Simulation summary

amorphous In-Ga-Zn oxide (In:Ga:Zn = 1:3:6), Ga atom (bonded to 5 O at 1.88 to 2.05 Å), defect-free, quenched sample 2 by HSE06 on r2SCAN geometries (remark: such values missed their lab check; a learned potential made the glass) → quadrupole coupling C_Q of ⁷¹Ga 18.0 MHz
amorphous In-Ga oxide (In:Ga = 1:5), Ga atom (bonded to 4 O; 3.05 Å from the defect) at an O vacancy holding one H (charge -1; as H on metal; the missing O was bonded to 3 Ga; nearest metals Ga at 1.6 Å, In at 1.8 Å, Ga at 2.1 Å, Ga at 3.1 Å and Ga at 3.4 Å) by r²SCAN (remark: such values missed their lab check; a learned potential made the glass; metals trap two of the electrons, and in HSE06 such forms are almost never as stable as charge +1) → quadrupole coupling C_Q of ⁷¹Ga -24.1 MHz, field-gradient asymmetry η 0.88
amorphous In-Ga-Zn oxide (In:Ga:Zn = 1:4:1), Ga atom (bonded to 4 O; 3.28 Å from the defect) at an O vacancy (charge 0; the missing O was bonded to 1 In and 2 Ga; nearest metals In at 1.1 Å, Ga at 1.5 Å, Ga at 3.2 Å, Ga at 3.3 Å and Ga at 3.4 Å) by HSE06 on r2SCAN geometries (remark: such values missed their lab check; a learned potential made the glass; includes a lasting rearrangement of the glass) → quadrupole coupling C_Q of ⁷¹Ga -16.2 MHz
amorphous indium gallium zinc oxide with an atomic ratio of In:Ga:Zn = 2:2:1, Ga atom (bonded to 4 O at 1.82 to 1.93 Å), defect-free, quenched sample 2 by HSE06 on r2SCAN geometries (remark: such values missed their lab check; a learned potential made the glass) → quadrupole coupling C_Q of ⁷¹Ga -17.9 MHz
gallium zinc oxide (amorphous, 2 Ga per 1 Zn), Ga atom (bonded to 4 O; to 5 O without the defect; 2.21 Å from the defect) at an O vacancy holding two H (charge 0; as two H on metals; the missing O was bonded to 3 Ga; nearest metals Ga at 1.6 Å, Ga at 2.2 Å, Ga at 3.1 Å, Zn at 3.2 Å and Ga at 3.3 Å) by r²SCAN (remark: such values missed their lab check; a learned potential made the glass; the sign means little, as η is near 1) → quadrupole coupling C_Q of ⁷¹Ga 13.7 MHz, field-gradient asymmetry η 0.95
amorphous Ga2O3, Ga atom (bonded to 5 O; 3.80 Å from the defect) at interstitial H (charge +1; as a hydroxyl; nearest metals Ga at 2.4 Å, Ga at 2.5 Å, Ga at 3.0 Å, Ga at 3.3 Å and Ga at 3.4 Å) by r²SCAN (remark: such values missed their lab check; a learned potential made the glass) → quadrupole coupling C_Q of ⁷¹Ga -7.4 MHz, field-gradient asymmetry η 0.78
InGaZnO4 (amorphous, quench rate = 270 K/ps), Ga atom (bonded to 4 O at 1.80 to 1.91 Å) (the higher in coupling of 2 such), defect-free, quenched sample 1 by HSE06 on r2SCAN geometries (remark: such values missed their lab check; a learned potential made the glass) → quadrupole coupling C_Q of ⁷¹Ga 24.2 MHz
amorphous In-Ga-Zn oxide (In:Ga:Zn = 4:2:3), Ga atom (bonded to 5 O; 2.76 Å from the defect) at interstitial H (charge +1; as a hydroxyl; nearest metals Ga at 2.4 Å, In at 2.7 Å, Ga at 2.8 Å, In at 2.8 Å and In at 2.8 Å) by r²SCAN (remark: such values missed their lab check; a learned potential made the glass) → quadrupole coupling C_Q of ⁷¹Ga -21.1 MHz, field-gradient asymmetry η 0.52
amorphous indium gallium zinc oxide with an atomic ratio of In:Ga:Zn = 3:2:1, Ga atom (bonded to 4 O at 1.80 to 1.88 Å), defect-free, quenched sample 2 by LAK on r2SCAN geometries (remark: such values missed their lab check; a learned potential made the glass) → quadrupole coupling C_Q of ⁷¹Ga 18.8 MHz
amorphous indium gallium zinc oxide with an atomic ratio of In:Ga:Zn = 4:1:1, Ga atom (bonded to 4 O at 1.83 to 1.86 Å), defect-free, quenched sample 1 by HSE06 on r2SCAN geometries (remark: such values missed their lab check; a learned potential made the glass; the sign means little, as η is near 1) → quadrupole coupling C_Q of ⁷¹Ga -8.5 MHz
amorphous In-Ga oxide (In:Ga = 1:1), Ga atom (bonded to 4 O; 3.98 Å from the defect) at an O vacancy holding one H (charge +1; as H on metal; the missing O was bonded to 2 In and 1 Ga; nearest metals Ga at 1.7 Å, In at 2.1 Å, In at 2.8 Å, Ga at 3.1 Å and Ga at 3.2 Å) by HSE06 on r2SCAN geometries (remark: such values missed their lab check; a learned potential made the glass) → quadrupole coupling C_Q of ⁷¹Ga -9.7 MHz
amorphous In-Ga-Zn oxide (In:Ga:Zn = 5:1:6), Ga atom (bonded to 4 O; 3.94 Å from the defect) at an O vacancy holding one H (charge -1; as H on metal; the missing O was bonded to 2 In and 2 Zn; nearest metals Zn at 2.0 Å, Zn at 2.1 Å, In at 2.1 Å, In at 2.3 Å and In at 3.7 Å) by LAK on r2SCAN geometries (remark: such values missed their lab check; a learned potential made the glass; metals trap two of the electrons, and in HSE06 such forms are almost never as stable as charge +1; includes a lasting rearrangement of the glass) → quadrupole coupling C_Q of ⁷¹Ga 13.3 MHz
amorphous In-Ga-Zn oxide (In:Ga:Zn = 1:1:2), Ga atom (bonded to 4 O; 2.84 Å from the defect) at interstitial H (charge -1; as a hydroxyl; nearest metals Zn at 2.3 Å, Zn at 2.4 Å, In at 2.5 Å, Ga at 2.6 Å and Ga at 2.8 Å) by HSE06 on r2SCAN geometries (remark: such values missed their lab check; a learned potential made the glass; it may ionize in a larger cell; metals trap two of the electrons, and in HSE06 such forms are almost never as stable as charge +1) → quadrupole coupling C_Q of ⁷¹Ga 16.8 MHz
indium gallium oxide (amorphous, 1 In per 2 Ga), Ga atom (bonded to 4 O; 3.34 Å from the defect) at interstitial H (charge +1; as a hydroxyl; nearest metals Ga at 2.5 Å, Ga at 2.5 Å, Ga at 2.7 Å, Ga at 3.3 Å and Ga at 3.5 Å) by LAK on r2SCAN geometries (remark: such values missed their lab check; a learned potential made the glass) → quadrupole coupling C_Q of ⁷¹Ga 29.1 MHz
amorphous indium gallium zinc oxide with an atomic ratio of In:Ga:Zn = 1:2:1, Ga atom (bonded to 5 O at 1.83 to 2.08 Å), defect-free, quenched sample 1 by r²SCAN (remark: such values missed their lab check; a learned potential made the glass) → quadrupole coupling C_Q of ⁷¹Ga -17.7 MHz, field-gradient asymmetry η 0.62
amorphous indium gallium zinc oxide with an atomic ratio of In:Ga:Zn = 2:1:1, Ga atom (bonded to 5 O; 2.47 Å from the defect) at interstitial H (charge -1; as a hydroxyl; nearest metals Ga at 2.5 Å, Ga at 2.6 Å, In at 2.7 Å, In at 2.7 Å and In at 2.8 Å) by LAK on r2SCAN geometries (remark: such values missed their lab check; a learned potential made the glass; metals trap two of the electrons, and in HSE06 such forms are almost never as stable as charge +1; includes a lasting rearrangement of the glass) → quadrupole coupling C_Q of ⁷¹Ga 19.8 MHz
amorphous indium gallium zinc oxide with an atomic ratio of In:Ga:Zn = 2:1:2, Ga atom (with a share of the trapped electrons; neighbours O at 1.86, 1.93 and 1.96 Å; nearest metal In at 2.70 Å; 1.8 Å from the defect) at an O vacancy (charge 0; the missing O was bonded to 3 In and 1 Ga; nearest metals Ga at 1.8 Å, In at 2.0 Å, In at 2.4 Å, In at 2.5 Å and Ga at 3.5 Å) by LAK on r2SCAN geometries (remark: such values missed their lab check; a learned potential made the glass) → quadrupole coupling C_Q of ⁷¹Ga -15.5 MHz, field-gradient asymmetry η 0.25
gallium zinc oxide (amorphous, 1 Ga per 2 Zn), Ga atom (with a share of the trapped electrons; neighbours O at 1.89, 1.91 and 1.96 Å; nearest metal Zn at 2.38 Å; 5.68 Å from the defect) at interstitial H (charge -1; as a hydroxyl; nearest metals Zn at 2.4 Å, Ga at 2.5 Å, Zn at 2.5 Å, Zn at 2.5 Å and Ga at 3.0 Å) by LAK on r2SCAN geometries (remark: such values missed their lab check; a learned potential made the glass; metals trap two of the electrons, and in HSE06 such forms are almost never as stable as charge +1) → quadrupole coupling C_Q of ⁷¹Ga -19.9 MHz, field-gradient asymmetry η 0.39
amorphous indium gallium zinc oxide with an atomic ratio of In:Ga:Zn = 1:3:2, Ga atom (bonded to 5 O; 2.63 Å from the defect) at interstitial H (charge +1; as a hydroxyl; nearest metals Zn at 2.4 Å, Zn at 2.5 Å, In at 2.6 Å, Ga at 2.6 Å and In at 2.7 Å) by r²SCAN (remark: such values missed their lab check; a learned potential made the glass) → quadrupole coupling C_Q of ⁷¹Ga -8.6 MHz, field-gradient asymmetry η 0.53
indium gallium oxide (amorphous, 3 In per 1 Ga), Ga atom (bonded to 4 O; 3.34 Å from the defect) at interstitial H (charge -1; as H on metal; nearest metals In at 1.8 Å, In at 2.0 Å, Ga at 3.3 Å, Ga at 3.4 Å and Ga at 3.5 Å) by HSE06 on r2SCAN geometries (remark: such values missed their lab check; a learned potential made the glass; usually not the lowest form at this charge; includes a lasting rearrangement of the glass) → quadrupole coupling C_Q of ⁷¹Ga 14.1 MHz
gallium zinc oxide (amorphous, 5 Ga per 1 Zn), Ga atom (bonded to 4 O; 3.30 Å from the defect) at an O vacancy holding one H (charge +1; as H on metal; the missing O was bonded to 2 Ga and 1 Zn; nearest metals Ga at 1.9 Å, Ga at 2.0 Å, Ga at 3.2 Å, Ga at 3.3 Å and Zn at 3.5 Å) by LAK on r2SCAN geometries (remark: such values missed their lab check; a learned potential made the glass) → quadrupole coupling C_Q of ⁷¹Ga -16.5 MHz
amorphous indium gallium zinc oxide with an atomic ratio of In:Ga:Zn = 2:3:1, Ga atom (bonded to 4 O at 1.80 to 1.89 Å) (the lower in coupling of 2 such), defect-free, quenched sample 1 by LAK on r2SCAN geometries (remark: such values missed their lab check; a learned potential made the glass) → quadrupole coupling C_Q of ⁷¹Ga 14.6 MHz
amorphous indium gallium zinc oxide with an atomic ratio of In:Ga:Zn = 10:1:1, Ga atom (bonded to 4 O; 3.94 Å from the defect) at interstitial H (charge +1; as a hydroxyl; nearest metals In at 2.5 Å, In at 2.7 Å, Ga at 2.7 Å, In at 2.8 Å and In at 2.9 Å) by HSE06 on r2SCAN geometries (remark: such values missed their lab check; a learned potential made the glass; includes a lasting rearrangement of the glass) → quadrupole coupling C_Q of ⁷¹Ga -12.1 MHz
amorphous indium gallium zinc oxide with an atomic ratio of In:Ga:Zn = 1:1:4, Ga atom (bonded to 4 O; to 5 O without the defect; 2.01 Å from the defect) at an O vacancy (charge 0; the missing O was bonded to 1 In, 1 Ga and 1 Zn; nearest metals In at 1.9 Å, Zn at 2.0 Å, Ga at 2.0 Å, Zn at 3.2 Å and Zn at 3.3 Å) by LAK on r2SCAN geometries (remark: such values missed their lab check; a learned potential made the glass; it may ionize in a larger cell) → quadrupole coupling C_Q of ⁷¹Ga -12.1 MHz